tetragonal Ga2InMg5Y8 in I4mm, dopants far apart by TM (remark: doubtful: it includes the strain energy of another functional's geometry) => binding energy E_b of the defect pair (negative for attraction) 0.091 eV
triclinic InLa3NiS6Sb in P1, middle dopant–dopant configuration by HSE06 hybrid DFT (remark: not the ground state; doubtful: it includes the strain energy of another functional's geometry) => binding energy E_b of the defect pair (negative for attraction) -2.691 eV